{"formula": "intermediate formed during Ge–Si scission of the SiGe model cluster Ge(OH)F2-SiH3 by aqueous HF", "case": "3 further explicit waters, etchant at 1 mol/L, associative path; at this point: adduct", "xc": "B3LYP-D4/C-PCM", "Ge(central)–Si(leaving) bond length [Å]": 2.391}
{"formula": "intermediate of ClO⁻-mediated oxidation of the Ge–Si bond of Ge(OH)3–SiH3, a cluster model of SiGe, in water", "case": "3 further explicit waters, etchant at 1 mol/L, multistep oxidation; at this point: with the bond whole", "xc": "B3LYP-D4/C-PCM", "Ge(central)–Si(leaving) bond length [Å]": 2.473}
{"formula": "transition state for acid hydrolysis of the Ge-Si bond of GeH(SiH3)2-SiH3 (a SiGe cluster model) by H3O⁺ in water", "case": "3 further explicit waters, etchant at 1 mol/L, direct path with no adduct; at this point: Ge-O forms, Ge-Si breaks and 2 H transfers", "xc": "B3LYP-D4/C-PCM", "Ge(central)–Si(leaving) bond length [Å]": 2.697, "modulus of the imaginary frequency ωi [cm^-1]": 1372, "r(Ge–O, forming) [Å]": 2.567, "∠(forming bond, bond to LG) [°]": 170}
{"formula": "first transition state in the aqueous oxidation of the Ge-Si bond of Ge(SiH3)3-SiH3 (a cluster model of SiGe) by H2O2 with F⁻", "case": "3 further explicit waters, etchant at 1 mol/L, its parts already together, multistep oxidation; at this point: Si-F forms", "xc": "B3LYP-D4/C-PCM", "Ge(central)–Si(leaving) bond length [Å]": 2.435, "modulus of the imaginary frequency ωi [cm^-1]": 116}
{"formula": "third intermediate in the aqueous oxidation of the Ge-Si bond of GeH3-SiH3 (a cluster model of SiGe) by H2O2 with F⁻", "case": "3 further explicit waters, etchant at 1 mol/L, its parts already together, multistep oxidation; at this point: with the bond broken and nothing in its place", "xc": "B3LYP-D4/C-PCM", "Ge(central)–Si(leaving) bond length [Å]": 6.055}
{"formula": "TS3 for Ge-Si bond rupture by H2O with NH3 assistance in GeH(SiH3)(OH)-SiH3, a cluster representing SiGe, in water", "case": "3 further explicit waters, etchant at 1 mol/L, associative path; at this point: H transfer", "xc": "B3LYP-D4/C-PCM", "Ge(central)–Si(leaving) bond length [Å]": 4.142, "modulus of the imaginary frequency ωi [cm^-1]": 1147}
{"formula": "intermediate in the aqueous cleavage of the Ge-Si bond of Ge(SiH3)2(OH)-SiH3 (a cluster model of SiGe) by HF2⁻ with NH4⁺", "case": "3 further explicit waters, etchant at 1 mol/L, its parts already together, direct path with no adduct; at this point: with the bond broken and a new group on the center", "xc": "B3LYP-D4/C-PCM", "Ge(central)–Si(leaving) bond length [Å]": 5.096, "germanium–fluorine distance in the new bond [Å]": 1.839, "angle between the newly bound group and the leaving group at the reaction center [°]": 79}
{"formula": "transition state in the aqueous cleavage of the Ge-Si bond of Ge(SiH3)3-SiH3 (a cluster model of SiGe) by water (helped by H3PO4)", "case": "3 further explicit waters, etchant at 1 mol/L, direct path with no adduct; at this point: Ge-O forms, Ge-Si breaks and H transfer", "xc": "B3LYP-D4/C-PCM", "Ge(central)–Si(leaving) bond length [Å]": 2.666, "modulus of the imaginary frequency ωi [cm^-1]": 1182, "r(Ge–O, forming) [Å]": 2.953, "∠(forming bond, bond to LG) [°]": 154}